Simulation summary

## rhombohedral bismuth(III) iodide, point defect Bi_i
DFT-HSE06 results
remark: further charges may be stable
transition level above valence band (+3/-1): 1.81 eV
transition level below conduction band (+3/-1): 1.27 eV

## InSiS3 [C2/m], S vacancy, site 4i at 0.43 0 0.74
r2SCAN+rVV10 with HSE06 band edges results
remark: further charges may be stable
transition level above valence band (0/-1): 1.59 eV
transition level below conduction band (0/-1): 0.70 eV
transition level above valence band (-1/-2): 1.92 eV
transition level below conduction band (-1/-2): 0.37 eV

## 4H-carborundum, O_C–N_C center
DFT-r2SCAN results
transition level above valence band (+3/+2): 1.22 eV
transition level above valence band (+2/+1): 1.37 eV
transition level above valence band (+1/-1): 2.45 eV

## beta-magnesium molybdate, point defect H_i
r2SCAN with HSE06 band edges results
transition level above valence band (+1/0): 3.62 eV
transition level below conduction band (+1/0): 1.57 eV
transition level above valence band (0/-1): 4.74 eV
transition level below conduction band (0/-1): 0.46 eV

## ScInS3 [Cmc2_1], point defect F_S, Wyck. 4a, frac. coords. 0 0.06 0.75
DFT-HSE06 results
transition level above valence band (+1/-1): 1.79 eV
transition level below conduction band (+1/-1): 0.88 eV

## magnesium thioaluminate [R-3m], point defect Gd_Mg
DFT-HSE06 results
remark: 4f levels left out
transition level above valence band (+1/-1): 2.52 eV
transition level below conduction band (+1/-1): 0.46 eV

## ordered Hf0.5Zr0.5O2 [Pc], H_i–Ta_Hf center, alloy in an ordered configuration
PBE0 results
transition level above valence band (+2/0): 4.16 eV
transition level above valence band (0/-1): 5.15 eV
transition level above valence band (-1/-2): 5.31 eV

## alpha-quartz silicon(IV) oxide [P3_221], V_O–C_O center
DFT-HSE06 results
remark: C_O–v_O(-1) has rearranged away from the named sites; C_O–v_O(-2) has rearranged away from the named sites
transition level above valence band (-1/-2): 6.26 eV
transition level below conduction band (-1/-2): 1.53 eV